Computed values

Crystal  Functional  Remark  Valence band offset ΔEv (positive if lower in the top layer) [eV]
bilayer with WSi₂N₄ on top of CdPSe₃  r²SCAN+rVV10 with HSE06 band edges  this method failed a lab check: barrier for holes  -0.517
bilayer with Mo₀.₂₅W₀.₇₅Te₂ on top of PtS₂  r²SCAN+rVV10 with HSE06 band edges  this method failed a lab check: barrier for holes  -1.95
bilayer with ZnPS₃ on top of GaGeTe  r²SCAN+rVV10 with HSE06 band edges  this method failed a lab check: barrier for holes  1.47
bilayer with MoSeTe on top of ZrSe₂  r²SCAN+rVV10 with HSE06 band edges  unreliable, as it has next to no gap; this method failed a lab check: barrier for holes  -0.806